First-principles data

PBE gives Sc2AlInO6 (R3) an energy of mixing from ScInO3 and ScAlO3 in the R32 structure of -5.434 meV/atom.